First-principles data

Boltzmann equation in r²SCAN gives Sr3CaO4 [Pm-3m] (temperature: 300) a mean width of the phonons, as a share of their frequency, at 300 K by the Boltzmann equation in r2SCAN of 19.80 %.
r2SCAN gives Cs2Rb6AuIn11 [R-3c] a bulk modulus of 13 GPa.
r2SCAN predicts that BeO [P42/mnm] (temperature: 300, grain: 20) has a lattice thermal conductivity in its best direction at 300 K by the Boltzmann equation in r2SCAN of 300.47 W/(m K), a mean lattice thermal conductivity with one isotope of each element at 300 K by the Boltzmann equation in r2SCAN of 208.60 W/(m K), a share of the heat-carrying phonons' scattering that is by four-phonon collisions at 300 K by the Boltzmann equation in r2SCAN of 4.1 %, a free path beyond which half of the heat is carried at 300 K by the Boltzmann equation in r2SCAN of 106.3 nm, a lattice thermal conductivity along a at 300 K by the Boltzmann equation in r2SCAN of 160.13 W/(m K) and a lattice thermal conductivity along b at 300 K by the Boltzmann equation in r2SCAN of 160.13 W/(m K). As measured, BeO (bromellite, P63mc) has a thermal conductivity of 370 W/(m K) (in the basal plane).
derived from AMSET without the carriers' screening of phonons (r²SCAN's bands fitted to HSE06's, with spin-orbit coupling), and from the phonons' Boltzmann equation (r²SCAN) predicts that tetragonal Ag₂CdSiTe₄ [I-4] (temperature: 300) has a peak figure of merit with holes at 600 K for the lattice scaled from 300 K of 1.13.
linear response in r²SCAN predicts that orthorhombic YTc₃Si₂ [Cmcm] (spin-orbit: if heavy) has an electron-phonon coupling λ of 0.56.
G₀W₀@r²SCAN gives rhombohedral Ca₂AsS [R-3m] a lifetime of electrons at 2 eV by G0W0 of 17.1 fs, an inelastic mean free path of electrons at 2 eV by G0W0 of 8.4 nm, an inelastic mean free path of electrons at 5 eV by G0W0 of 1.5 nm, a lifetime of holes at 2 eV by G0W0 of 2.2 fs and an inelastic mean free path of holes at 2 eV by G0W0 of 0.5 nm.
r2SCAN predicts that tetragonal TaB₂ (tantalum diboride) [I4₁/amd] has a formation energy of -0.67 eV per atom. In the lab, TaB2 (P6/mmm) shows a formation enthalpy of -50.2 kcal/mol.
r2SCAN predicts that MgTa2B6 [R-3m] has a volume of 9.1 Å³ per atom.
r2SCAN predicts that triclinic Ga₃Si₆P₃N₁₆ [P1] has a volume of 10.7 Å³ per atom.
r2SCAN predicts that cubic ordered Ga₀.₂₅Al₀.₇₅As [P-43m] has a shear modulus of 45 GPa and a Young's modulus of 113 GPa.
phonons alone in r²SCAN, at 300 K predicts that cubic YRh₂ [Fd-3m] has a mean free path of electrons at 300 K in r2SCAN, with any correction for spin-orbit coupling of 7.0 nm and a phonon-limited resistivity at 300 K in r2SCAN, with any correction for spin-orbit coupling of 24.49 μΩ cm.
Meep, on PBEsol gives trigonal Re₂AgB₃ [P-3m1] (gap: HSE06) a mask's difference in best focus between two pitches of 6.0 nm and a contrast of the mask's dense lines of 95.1 %.
HSE06 gives cubic Zn₂SiF₆ [Pa-3] a volume of 15.0 Å³ per atom.
r2SCAN gives monoclinic BaPbMg₃F₁₀ [C2/m] a volume of 12.9 Å³ per atom.
r²SCAN+U gives rhombohedral Mg₄VO₅ [R-3m] (temperature: 300) a share of the heat-carrying phonons' scattering that is by four-phonon collisions at 300 K by the Boltzmann equation in r2SCAN+U of 9.0 %, a free path beyond which half of the heat is carried at 300 K by the Boltzmann equation in r2SCAN+U of 24.7 nm and a rise in the lattice thermal conductivity in r2SCAN+U at 300 K with one isotope of each element of 9.2 %.
r2SCAN predicts that orthorhombic ZnGaAlO₄ [Imma] has a formation energy of -2.45 eV per atom.